Computed values

Ca2CuO3 (space group Immm), Cl substituting for O (next to 2 Cu), 1 in 15 | r2SCAN+D3(BJ) | substitution energy 3.16 eV
HfCuInSe3 (space group Cmcm) | DD-PBE0 | calculated maximum gap around the Fermi energy 0.868 eV | calculated occupied-unoccupied gap 0.868 eV
Al2GaInSb4 (space group Amm2) | LDA | calculated maximum gap around the Fermi energy 0.345 eV | calculated occupied-unoccupied gap 0.345 eV
In2PbCl2Br2 (space group P-1), Ga substituting for Pb, 1 in 5 | HSE06 | calculated maximum gap around the Fermi energy 1.154 eV | calculated occupied-unoccupied gap 0.000 eV
AuMnO3 (space group P2_1/m) | PBEsol (remark: not the ground state) | Debye temperature derived from elastic moduli 321.5 K
Ti2C (dititanium carbide) (space group I4_1/amd), substitutional P impurity at the C site, site fraction 1/8 | LDA | density of states within about 0.4 eV of the Fermi energy 0.636 states/eV per atom
BiPd4Pt (space group C2/m) | PET-MAD-S 1.6 (machine-learned potential) | incompressibility 150 GPa
In4Ga2Sb5P (space group C2) | PET-OMat-S (machine-learned potential) | Debye temperature derived from elastic moduli 141.9 K
In4Ag4Se3S5 (space group P1) | MACE-MPA-0 (machine-learned potential) | incompressibility 45 GPa
Ir2Si (space group Fm-3m), (111) surface, 12.9 Å film | HSE06 (remark: doubtful: it includes the strain energy of another functional's geometry) | surface energy 2.24 J/m2
VHfO4(010) surface (space group P2/c), slab thickness = 5.1 Å | r2SCAN | electron affinity χ 5.05 eV
GaTiF6 (space group R-3), substitutional Sn impurity at the Ti site, site fraction 1/4 | BLYP | density of states within about 0.4 eV of the Fermi energy 0.280 states/eV per atom | spin polarisation near the Fermi level 87.53 % | net spin magnetization integrated over the cell 1.996 Bohr magnetons | maximum site-projected spin moment 0.613 Bohr magnetons
Ru3Zr2Hf (space group P-3m1) | HSE06 | density of states within about 0.4 eV of the Fermi energy 0.177 states/eV per atom
Sr2CoAuN (space group P4/mmm) | HSE06 | density of states within about 0.4 eV of the Fermi energy 0.365 states/eV per atom
VCuK2S4(100) surface (space group Fddd), slab thickness = 5.3 Å | PBEsol | magnetic moment 0.12 μ_B/atom
Cu3ZnAu12 (space group Im-3m) | r2SCAN | calculated E_g 0.00 eV